Simulation summary

the sublimation 1/2 Al2(OtBu)6(s) → AlC12H27O3(g), molecular crystal, space group P-1, 1 formula unit per primitive cell, hypothetical packing copied from the In analogue, an ordered model of a disordered crystal by r2SCAN-D4//rev-vdW-DF2 (remark: the same calculation in rev-vdW-DF2 missed its lab check on differences between like compounds) -> static sublimation energy without vibrational contributions 204.2 kJ/mol, heat of sublimation at 298 K 199.9 kJ/mol